First-principles data

Compound; Space group; System; Method; Calculated Eg [eV]
HZO; No. 115; ε_[110] = +1.6%, uniaxial; r2SCAN; 4.66